## orthorhombic AuUTe (gold uranium telluride) [#62]
r2SCAN meta-GGA results
mass density: 11.34 g/cm^3
energy relative to the most stable decomposition products: 57 meV/atom
cohesive energy per atom: 4.50 eV atom⁻¹
density of states at the Fermi level: 0.15 per eV per atom

## monoclinic FeMgOCl3 [#11]
r2SCAN+U+rVV10 results
mass density: 2.86 g/cm^3
energy relative to the most stable decomposition products: 48 meV/atom

## rhombohedral Ni3KTeO8 [#148]
r2SCAN+U results
mass density: 4.09 g/cm^3
energy relative to the most stable decomposition products: 52 meV/atom

## Ca2LaAl3Si3 [P-62m]
r2SCAN meta-GGA results
mass density: 3.13 g/cm^3
energy relative to the most stable decomposition products: 10 meV/atom
cohesive energy per atom: 4.19 eV atom⁻¹
density of states at the Fermi level: 0.33 per eV per atom

## monoclinic Re2BeSi3 (rhenium beryllium silicide) [#5]
r2SCAN meta-GGA results
mass density: 10.51 g/cm^3
cohesive energy per atom: 5.86 eV atom⁻¹

## monoclinic chromous bromide [#12]
r2SCAN+rVV10 results
mass density: 4.44 g/cm^3
energy relative to the most stable decomposition products: -30 meV/atom
cohesive energy per atom: 3.22 eV atom⁻¹
observed: density 4.356 g/cm³, cohesive energy 3.18 eV per atom (heats of formation)

## ZnIn2Br4 [P21]
r2SCAN+rVV10 results
mass density: 4.62 g/cm^3
energy relative to the most stable decomposition products: 9 meV/atom
cohesive energy per atom: 2.69 eV atom⁻¹

## orthorhombic Cr2MnC2 (chromium manganese carbide) [#62]
DFT (PBE) results
mass density: 7.08 g/cm^3
energy relative to the most stable decomposition products: -7 meV/atom
cohesive energy per atom: 5.68 eV atom⁻¹
density of states at the Fermi level: 0.64 per eV per atom

## NaSbS2 [R-3m]
r2SCAN meta-GGA results
mass density: 3.79 g/cm^3
energy relative to the most stable decomposition products: 63 meV/atom
observed: NaSbS2 (β, NaCl type, high-temperature modification, Fm-3m): density 3.54 g/cm³ (directly measured, not X-ray density)

## tetragonal SrW2O7 (strontium tungsten oxide) [#139]
r2SCAN meta-GGA results
mass density: 7.48 g/cm^3
energy relative to the most stable decomposition products: 151 meV/atom
cohesive energy per atom: 6.27 eV atom⁻¹

## tetragonal NaAlSe2 (sodium aluminum selenide) [#122]
r2SCAN meta-GGA results
mass density: 3.30 g/cm^3
cohesive energy per atom: 3.66 eV atom⁻¹

## cubic LiCa2Pd intermetallic [#225]
DFT (PBE) results
mass density: 3.28 g/cm^3
energy relative to the most stable decomposition products: 60 meV/atom
cohesive energy per atom: 2.64 eV atom⁻¹
density of states at the Fermi level: 0.65 per eV per atom

## Sr5PtPb2 [Fmmm]
r2SCAN meta-GGA results
mass density: 6.04 g/cm^3
cohesive energy per atom: 3.25 eV atom⁻¹

## cotunnite-type strontium dihydride [#62]
r2SCAN meta-GGA results
mass density: 3.34 g/cm^3
energy relative to the most stable decomposition products: -573 meV/atom
cohesive energy per atom: 2.82 eV atom⁻¹
observed: density 3.27 g/cm³ (distorted PbCl2 type), cohesive energy 2.69 eV per atom

## trigonal Mn2Ga2Se5 (manganese gallium selenide) [#164]
r2SCAN+rVV10 results
mass density: 5.20 g/cm^3
energy relative to the most stable decomposition products: 19 meV/atom
cohesive energy per atom: 3.73 eV atom⁻¹

## cubic neodymium dioxide [#205]
DFT (PBE) results
mass density: 6.08 g/cm^3
energy relative to the most stable decomposition products: 395 meV/atom

## hexagonal CeNi2Al3 intermetallic [#191]
r2SCAN meta-GGA results
mass density: 5.83 g/cm^3
energy relative to the most stable decomposition products: 12 meV/atom
cohesive energy per atom: 4.62 eV atom⁻¹
density of states at the Fermi level: 0.66 per eV per atom

## quaternary Heusler SnNiCoMn
DFT (PBE) results
mass density: 8.77 g/cm^3
energy relative to the most stable decomposition products: 57 meV/atom
cohesive energy per atom: 4.30 eV atom⁻¹
density of states at the Fermi level: 0.97 per eV per atom

## monoclinic AlHF4 [#14]
r2SCAN meta-GGA results
mass density: 2.73 g/cm^3
cohesive energy per atom: 4.68 eV atom⁻¹

## Mn2Co4GaSn [P4/mmm]
r2SCAN meta-GGA results
mass density: 8.99 g/cm^3
energy relative to the most stable decomposition products: 13 meV/atom
cohesive energy per atom: 4.10 eV atom⁻¹
density of states at the Fermi level: 0.56 per eV per atom

## trigonal BeTiN2 (beryllium titanium nitride) [#156]
r2SCAN meta-GGA results
mass density: 3.99 g/cm^3
cohesive energy per atom: 5.94 eV atom⁻¹

## rhombohedral V3AsCl3 [#166]
r2SCAN+rVV10 results
mass density: 4.08 g/cm^3
energy relative to the most stable decomposition products: 279 meV/atom
cohesive energy per atom: 4.20 eV atom⁻¹

## orthorhombic NdCrS3 (neodymium chromium sulfide) [#62]
r2SCAN meta-GGA results
mass density: 5.06 g/cm^3
energy relative to the most stable decomposition products: -13 meV/atom

## hexagonal CaHg2 intermetallic [#191]
r2SCAN meta-GGA results
mass density: 9.69 g/cm^3
energy relative to the most stable decomposition products: -37 meV/atom
cohesive energy per atom: 1.53 eV atom⁻¹
density of states at the Fermi level: 0.42 per eV per atom